Simulation summary

crystal	case	functional	remark	calculated VBM–CBM gap (counting any defect levels) [eV]
Zn-Zr co-doped wurtzite Al0.75Sc0.25N with 2.08% Zn and 2.08% Zr on the cation sites	fully relaxed, single Al34Sc12ZrZnN48 SQS	HSE06 on r²SCAN+rVV10 geometries	this method missed its lab check	4.53